- LiBiHf2O6 (P4/mmm, No. 123): PBE calculated Eg 1.93 eV
- TaMoS4 (C2/m, No. 12), uniaxially strained by +3% along [010]: PBE+D3(BJ) (remark: doubtful) DOS within ~0.4 eV of EF 0.425 states/eV per atom
- NbTiN2 (P-6): PBEsol DOS within ~0.4 eV of EF 0.417 states/eV per atom
- HfSnO4 (Cmmm, No. 65), uniaxially strained by +1.2% along [100]: PBEsol unit cell dimension a 6.855 Å, lattice constant b 6.831 Å, c-axis lattice parameter 3.180 Å, D_calc 8.055 g/cc, ⟨dNN⟩ 2.074 Å, d_min(O–first shell) 2.073 Å